Crystal, Symmetry, Method, Result
Co7Sc2, C2/m, r²SCAN, mean Bader basin volume (Sc) 10.2 Å³; mean Bader basin volume (Co) 13.7 Å³
Ti3SnN2, P63/mmc, r²SCAN, mean Bader basin volume (Ti) 9.3 Å³; mean Bader basin volume (Sn) 24.5 Å³; mean Bader basin volume (N) 11.7 Å³
C6H14CuN2O5, C2/c, r2SCAN+rVV10, mean Bader basin volume (N) 12.3 Å³; mean Bader basin volume (H) 4.8 Å³; mean Bader basin volume (Cu) 10.2 Å³; mean Bader basin volume (C) 7.2 Å³; mean Bader basin volume (O) 16.3 Å³
Pt2FeV, P4/mmm, r²SCAN, mean Bader basin volume (V) 9.4 Å³; mean Bader basin volume (Fe) 10.5 Å³; mean Bader basin volume (Pt) 18.0 Å³
Ir2CoGe4, C2/m, r²SCAN, mean Bader basin volume (Co) 11.9 Å³; mean Bader basin volume (Ir) 19.6 Å³; mean Bader basin volume (Ge) 15.8 Å³
Pt3PdV2, Pmm2, r²SCAN, mean Bader basin volume (V) 9.6 Å³; mean Bader basin volume (Pd) 15.4 Å³; mean Bader basin volume (Pt) 17.5 Å³
MnRh2Pt3, C2/c, r²SCAN, mean Bader basin volume (Mn) 9.8 Å³; mean Bader basin volume (Rh) 13.9 Å³; mean Bader basin volume (Pt) 16.6 Å³
Sn6Ni6Ca, Immm, r²SCAN, mean Bader basin volume (Ca) 12.6 Å³; mean Bader basin volume (Ni) 13.6 Å³; mean Bader basin volume (Sn) 20.1 Å³
Nb3Se5, P1, r²SCAN, mean Bader basin volume (Nb) 14.4 Å³; mean Bader basin volume (Se) 25.0 Å³
NbSbO5, C2/c, r²SCAN, mean Bader basin volume (Nb) 9.1 Å³; mean Bader basin volume (Sb) 8.8 Å³; mean Bader basin volume (O) 13.6 Å³
Al3MnCa3Si2, P-62m, r²SCAN, mean Bader basin volume (Ca) 13.6 Å³; mean Bader basin volume (Mn) 23.6 Å³; mean Bader basin volume (Al) 17.8 Å³; mean Bader basin volume (Si) 33.4 Å³
Fe4OF6, C2/c, r2SCAN+U, mean Bader basin volume (Fe) 10.1 Å³; mean Bader basin volume (O) 13.9 Å³; mean Bader basin volume (F) 12.1 Å³
PuNiRbS3, Cmcm, r²SCAN, mean Bader basin volume (Rb) 27.8 Å³; mean Bader basin volume (Ni) 13.0 Å³; mean Bader basin volume (Pu) 18.8 Å³; mean Bader basin volume (S) 29.7 Å³
CaGd4ON4, I4/m, r²SCAN, mean Bader basin volume (Ca) 12.0 Å³; mean Bader basin volume (Gd) 15.2 Å³; mean Bader basin volume (O) 14.9 Å³; mean Bader basin volume (N) 16.1 Å³
CsCl-type OsSi, -, r²SCAN, mean Bader basin volume (Os) 16.8 Å³; mean Bader basin volume (Si) 8.5 Å³
Zn11MgSc, C2/m, r²SCAN, mean Bader basin volume (Sc) 13.1 Å³; mean Bader basin volume (Mg) 5.5 Å³; mean Bader basin volume (Zn) 16.3 Å³
Ga2CuMgLa, I-4m2, r²SCAN, mean Bader basin volume (La) 23.7 Å³; mean Bader basin volume (Mg) 6.7 Å³; mean Bader basin volume (Cu) 20.1 Å³; mean Bader basin volume (Ga) 25.9 Å³
Sn(PF6)F, P1, r2SCAN+rVV10, mean Bader basin volume (Sn) 20.4 Å³; mean Bader basin volume (P) 2.1 Å³; mean Bader basin volume (F) 12.6 Å³
InBi3S6, P21/m, r2SCAN+rVV10, mean Bader basin volume (Bi) 23.2 Å³; mean Bader basin volume (In) 15.1 Å³; mean Bader basin volume (S) 26.8 Å³
MgAg3Ga6, Cmc21, r²SCAN, mean Bader basin volume (Mg) 6.6 Å³; mean Bader basin volume (Ag) 20.1 Å³; mean Bader basin volume (Ga) 19.1 Å³
C16H16N2O4Zn, P2/c, r2SCAN+rVV10, mean Bader basin volume (N) 14.4 Å³; mean Bader basin volume (H) 6.1 Å³; mean Bader basin volume (Zn) 11.7 Å³; mean Bader basin volume (C) 10.0 Å³; mean Bader basin volume (O) 17.8 Å³
IrAlSrO6, P312, r²SCAN, mean Bader basin volume (Sr) 17.6 Å³; mean Bader basin volume (Al) 3.1 Å³; mean Bader basin volume (Ir) 10.2 Å³; mean Bader basin volume (O) 14.6 Å³
AlMgLa2N, P4/mmm, r²SCAN, mean Bader basin volume (La) 24.2 Å³; mean Bader basin volume (Mg) 8.4 Å³; mean Bader basin volume (Al) 41.6 Å³; mean Bader basin volume (N) 18.0 Å³
Hf2S3, Cc, r²SCAN, mean Bader basin volume (Hf) 12.8 Å³; mean Bader basin volume (S) 24.7 Å³